Within TM, Hg6S2SeTe3 (C2/m) (on the lattice of Pb6S2SeTe3) is found to have a density of electronic states g(E) within roughly 0.4 eV on either side of the Fermi level of 0.535 states/eV per atom.

Ru3CoPt2Ni2 (Pmmm) was studied in PET-OMat-S (machine-learned potential), where its lowest Γ-point phonon frequency excluding acoustic modes (imaginary reported as negative) equals 93.50 cm⁻¹.

Within PBEsol+DMFT, SrCa2CuSi2O8 (P-3m1) is found to have a maximum PM-phase persistent d-shell moment of 0.920 μ_B and a maximum instantaneous local moment of a d shell of 0.962 μ_B.

Within AM05, Ni5Si (Pmmn) (treated as non-magnetic) (remark: doubtful: it includes the strain energy of another functional's geometry) is found to have an energy with respect to the ferromagnetically initialized state of -0.01 meV per Ni atom.

Within HSE06+D3(BJ), VW3Se7Te (P3m1) is found to have a maximum spin magnetic moment on a single atom of 1.206 μ_B.

Within DFT-PBEsol, Hf2TiN (Cmmm) is found to have a mean atomic volume of 16 Å³/atom.

Sr2AuSb (Fm-3m) was studied in r²SCAN+D3(BJ), where its mean atomic volume equals 30 Å³/atom.

Ge4SeTe3 (Pm) (-1.6% uniaxial strain parallel to [100]) was studied in DFT-r2SCAN, where its computed minimum direct band gap equals 0.518 eV.